Computed values

Task: estimate the r2SCAN result for CuNbI6 (space group #1).
Answer: electronic permittivity by r2SCAN 11.93

Task: estimate the r2SCAN+D4 result for SF2 (space group #5).
Answer: calculated band gap 1.8 eV

Task: estimate the r2SCANh result for K2NaGaH6 (space group Fm-3m).
Answer: magnetic moment 0.0 μB/atom

Q: What does r2SCAN give for TiRuSn4 (space group P6222)?
A: The volume is 21 Å³/atom.

Task: estimate the r2SCAN+rVV10 result for Cs2Sr9Te9 (space group #139).
Answer: magnetic moment 0.0 μB/atom

Q: What does r2SCAN+rVV10 give for SrGdAgS3 (space group #12)?
A: The volume is 24 Å³/atom.

Q: What does r2SCAN give for the (100) surface of Zr3Al (space group Pm-3m)?
A: The surface energy is 1.8 J/m2.

Q: What does r2SCAN+U+rVV10 give for NbMoCl6 (space group #5)?
A: The calculated least direct gap is 0.26 eV.